crystal	space group	system	method	remark	result	observed
1T-HfSe2	P-3m1	at 3 GPa	r2SCAN+D3(BJ)	-	lattice constant a 3.692 Å; lattice constant c 5.923 Å; density 7.990 g/cm³; mean distance to the nearest neighbour 2.642 Å; shortest distance from Hf to its first shell of neighbours 2.642 Å; longest distance from Hf to its first shell of neighbours 2.642 Å	HfSe2 (CdI2 type, P-3m1) at ambient pressure: a = 3.748 Å; HfSe2 (P-3m1) at ambient pressure: density 7.46 g/cm³
C2SiTi	P3m1, #156	-	DFT (PBEsol)	-	lattice constant a 3.241 Å; lattice constant c 5.044 Å; density 3.617 g/cm³; mean distance to the nearest neighbour 1.912 Å	-
Al2BiSb	I-42d, #122	-	DFT (r2SCAN)	-	lattice constant a 6.271 Å; lattice constant c 12.53 Å; density 5.185 g/cm³; mean distance to the nearest neighbour 2.698 Å	-
Au6P3SeTe2	Cm, #8	-	DFT (PBEsol)	doubtful	lattice constant a 7.362 Å	-
BMg3N3	P4/mmm, #123	under uniaxial strain of +2% in the [001] direction	DFT (r2SCAN)	-	lattice constant a 3.067 Å; lattice constant c 8.004 Å; density 2.773 g/cm³; mean distance to the nearest neighbour 1.766 Å; shortest distance from B to its first shell of neighbours 1.344 Å; longest distance from B to its first shell of neighbours 1.344 Å	BMg3N3 (tetragonal, high-pressure phase): density 2.8 g/cm³ (calculated from lattice parameters)
BrClH2K4	P2/m, #10	under an applied pressure of 4 GPa	DFT (r2SCAN)	-	lattice constant a 7.017 Å; lattice constant b 4.054 Å; lattice constant c 7.050 Å; density 2.404 g/cm³; mean distance to the nearest neighbour 2.785 Å; shortest distance from K to its first shell of neighbours 2.692 Å	-
Nb7Mo	I4/mmm	-	DFT (PBEsol)	-	lattice constant a 4.587 Å; lattice constant c 13.06 Å; density 9.019 g/cm³; mean distance to the nearest neighbour 2.806 Å	-
Zn3S2Se	R3m	-	DFT (r2SCAN)	-	lattice constant a 3.871 Å; lattice constant c 28.56 Å; density 4.559 g/cm³; mean distance to the nearest neighbour 2.350 Å; shortest distance from Se to its first shell of neighbours 2.411 Å; longest distance from Se to its first shell of neighbours 2.455 Å	-
ordered Cs0.25Rb0.75HSe	P1, #1	under uniaxial strain of -2% in the [100] direction	DFT (r2SCAN)	-	lattice constant a 7.106 Å; lattice constant b 7.267 Å; lattice constant c 7.798 Å; density 3.241 g/cm³; mean distance to the nearest neighbour 2.027 Å; shortest distance from Rb to its first shell of neighbours 3.085 Å	-
LaIrH6	R-3m	+2.4% biaxial strain in the (11-20) plane	DFT (r2SCAN)	-	lattice constant a 4.744 Å; lattice constant c 12.21 Å; density 7.191 g/cm³; mean distance to the nearest neighbour 1.770 Å; shortest distance from H to its first shell of neighbours 1.657 Å; longest distance from H to its first shell of neighbours 1.657 Å	-
Cd2Hg4S3Se3	P1, #1	-	DFT (r2SCAN)	-	lattice constant a 6.976 Å; lattice constant b 7.391 Å; lattice constant c 7.392 Å; density 6.841 g/cm³; mean distance to the nearest neighbour 2.581 Å	-
AgInSc	Pm, #6	-	DFT (r2SCAN)	-	lattice constant a 4.724 Å; lattice constant b 3.239 Å; lattice constant c 4.725 Å; density 7.096 g/cm³; mean distance to the nearest neighbour 2.876 Å; mean distance from In to its 3 nearest neighbours 2.728 Å	-
PbSnSSe	R-3m	-	DFT (r2SCAN)	-	lattice constant a 4.240 Å; lattice constant c 41.55 Å; density 6.731 g/cm³; mean distance to the nearest neighbour 2.973 Å	-
B2 AlNi	-	-	DFT (r2SCAN)	-	lattice constant a 2.863 Å; density 6.063 g/cm³; mean distance to the nearest neighbour 2.479 Å; shortest distance from Al to its first shell of neighbours 2.479 Å; longest distance from Al to its first shell of neighbours 2.479 Å	a = 2.89 Å (CsCl type, phase in Cr-AlNi eutectic), density 5.9 g/cm³ (298 K)
ordered Ga0.75Al0.25P0.5Sb0.5	Cmm2, #35	under uniaxial strain of +4.5% in the [001] direction	hybrid DFT (HSE06)	-	lattice constant a 8.092 Å; lattice constant b 8.095 Å; lattice constant c 6.087 Å; density 4.511 g/cm³; mean distance to the nearest neighbour 2.485 Å; shortest distance from P to its first shell of neighbours 2.432 Å	-
Cd4Zn3S5Te2	R3m	at 1.5 GPa	DFT (r2SCAN)	-	lattice constant a 4.079 Å; lattice constant c 71.88 Å; density 5.105 g/cm³; mean distance to the nearest neighbour 2.464 Å; shortest distance from Zn to its first shell of neighbours 2.317 Å; longest distance from Zn to its first shell of neighbours 2.606 Å	-
Al4IrRh	C2/m, #12	-	DFT (r2SCAN)	-	lattice constant a 8.582 Å; lattice constant b 3.558 Å; lattice constant c 5.836 Å; density 7.984 g/cm³; mean distance to the nearest neighbour 2.617 Å; β of the conventional cell 109.8 °	-
AsB2Sb	P-4m2, #115	under uniaxial strain of -0.75% in the [001] direction	DFT (r2SCAN)	-	lattice constant a 3.555 Å; lattice constant c 5.006 Å; density 5.731 g/cm³; mean distance to the nearest neighbour 2.146 Å; shortest distance from B to its first shell of neighbours 2.117 Å; longest distance from B to its first shell of neighbours 2.234 Å	-
monoclinic Ga2O3	-	under uniaxial strain of -2% in the [010] direction	DFT (r2SCAN)	-	lattice constant a 12.38 Å; lattice constant b 2.978 Å; lattice constant c 5.807 Å; density 5.981 g/cm³; mean distance to the nearest neighbour 1.858 Å; shortest distance from O to its first shell of neighbours 1.830 Å	Ga2O3 (C2/m): a = 4.982, c = 13.433 Å (298 K, on the paper's own axes); unstrained Ga2O3 (β, C2/m): density 5.9 g/cm³
RuGe	Pm-3m	-	DFT (r2SCAN)	-	lattice constant a 3.010 Å; density 10.57 g/cm³; mean distance to the nearest neighbour 2.607 Å; mean distance from Ge to its 8 nearest neighbours 2.607 Å	-
CrGa2S4	P-3m1	-0.75% biaxial strain in the (0001) plane	r2SCAN+rVV10	-	lattice constant a 3.639 Å; lattice constant c 12.20 Å; density 3.793 g/cm³; mean distance to the nearest neighbour 2.293 Å; shortest distance from Cr to its first shell of neighbours 2.470 Å; longest distance from Cr to its first shell of neighbours 2.470 Å	unstrained CrGa2S4 (spinel, Fd-3m): density 4.31 g/cm³ (X-ray density)
Pt	Fm-3m	+2% uniaxial strain along [111]	DFT (r2SCAN)	-	lattice constant a 3.947 Å; density 21.08 g/cm³; mean distance to the nearest neighbour 2.765 Å; shortest distance from Pt to its first shell of neighbours 2.765 Å; longest distance from Pt to its first shell of neighbours 2.817 Å; mean transverse strain -0.739 %	unstrained Pt (Fm-3m): density 21.4 g/cm³ (at STP); unstrained Pt (fcc, Fm-3m): a = 3.923 Å (298 K, X-ray diffraction)
NbCoSi	F-43m	-	DFT (r2SCAN)	-	lattice constant a 5.595 Å; density 6.822 g/cm³; mean distance to the nearest neighbour 2.423 Å; shortest distance from Si to its first shell of neighbours 2.423 Å; longest distance from Si to its first shell of neighbours 2.423 Å	-
wurtzite BeTe	P63mc	at 2 GPa	DFT (r2SCAN)	-	lattice constant a 3.946 Å; lattice constant c 6.523 Å; density 5.157 g/cm³; mean distance to the nearest neighbour 2.424 Å; shortest distance from Be to its first shell of neighbours 2.424 Å; longest distance from Be to its first shell of neighbours 2.434 Å	BeTe (zincblende, F-43m) at ambient pressure: density 5.09 g/cm³ (calculated density)